First-principles data

WAlO4 (space group No. 65), [001] axis strained uniaxially by -4.5% | vdW-DF2 (remark: without LO-TO splitting) | highest zone-center phonon frequency 830 cm⁻¹